Calculated properties

- isolated slab with 8 metal-atom layers built from bulk ferroelectric Pca21 HfO2 in the (101) orientation, polar c axis, F⁻ adsorption on the positive face and F-for-O substitution on the negative face, 2 of each per 36 Å² surface cell: HSE06 on r2SCAN+rVV10 geometries (remark: not checked against measurements; it may have no barrier to the lower form; only metastable; the k-mesh can miss a band edge) ionization potential (IP) on the positive-polarization side 7.78 eV, ionization energy (IE) at the face with negative polarization charge 7.21 eV, EA (positive polar face) 3.26 eV, E_vac − E_CBM at the negative polar face 2.70 eV, calculated energy band gap (counting any surface states) 4.5 eV
- a free-standing (100) film of 6 cation layers cut from polar orthorhombic (Pca21) Hf0.5Zr0.5O2, polar axis c, Hf and Zr in alternate planes, with 1 × (O replaced by 2 Cl) on each face per 26 Å² cell: HSE06 on r2SCAN+rVV10 geometries (remark: not checked against measurements; the k-mesh can miss a band edge) ionization potential (IP) on the positive-polarization side 8.65 eV, ionization energy (IE) at the face with negative polarization charge 8.98 eV, EA (positive polar face) 4.40 eV, E_vac − E_CBM at the negative polar face 4.74 eV, calculated energy band gap (counting any surface states) 4.2 eV
- unsupported (11-20) slab of corundum-type α-Al2O3 (space group R-3c) containing 6 cation layers, indices based on a 4.8 × 4.8 × 13.0 Å unit cell, F substituted for 2 O per 36 Å² on each face, 2 F per O removed: one-shot HSE06 on r2SCAN+rVV10 orbitals and geometries (remark: this method missed its lab check; the k-mesh can miss a band edge) mean bulk-based ionization potential (IP) of the top and bottom surfaces 10.45 eV
- a free-standing (110) film of 8 cation layers cut from polar orthorhombic (Pca21) ZrO2, polar axis c, with 3 × (O replaced by 2 F) on each face per 37 Å² cell: r2SCAN+rVV10 (remark: the same calculation in HSE06 missed its lab check; it may have no barrier to the lower form; only metastable; the k-mesh can miss a band edge) ionisation energy I from bulk Ev at the face with higher E_vac 9.63 eV, IE from the bulk valence band edge (lower-E_vac face) 9.51 eV
- 4-cation-layer unsupported (112) slab of anatase TiO2 (space group I41/amd), bare surfaces: one-shot HSE06 on r2SCAN+rVV10 orbitals and geometries (remark: not checked against measurements; the k-mesh can miss a band edge) IP (average of both sides) 8.92 eV